Simulation summary

| formula | space group | theory | remark | formation energy [eV atom⁻¹] |
|---|---|---|---|---|
| Sr<sub>3</sub>Ga<sub>2</sub>S<sub>6</sub> | No. 139 | DFT-PBEsol | - | -1.39 |
| Cu6Sn2BiSb | P-6m2 | rSCAN | - | 0.23 |
| NbMoSeTe<sub>3</sub> | No. 187 | rev-vdW-DF2 | - | -0.45 |
| Be<sub>4</sub>CdSe<sub>2</sub>Te<sub>3</sub> | No. 160 | hybrid DFT (HSE06) | doubtful: it includes the strain energy of another functional's geometry | -0.59 |
| YbZn2P2 | P-3m1 | hybrid DFT (HSE06) | - | -0.81 |
| PbTi₂N | R3̄m, #166 | r²SCAN+SOC | - | -1.04 |
| Ni<sub>7</sub>AgCuSn<sub>3</sub> | No. 44 | MACE-MPA-0 (machine-learned potential) | - | -0.08 |
| SnGe<sub>5</sub>C<sub>2</sub> | No. 25 | DFT-PBEsol | - | 0.44 |
| WTl₂Br₆ | Fm3̄m, #225 | BEEF-vdW | - | -0.79 |
| LaAgPb | P63mc | DFT-PBEsol | - | -0.53 |
| Ca<sub>4</sub>PbO<sub>5</sub> | No. 79 | SevenNet-0 (machine-learned potential) | - | -2.55 |
| V2WGe2 | P4/mbm | DFT (r2SCAN) | - | -0.09 |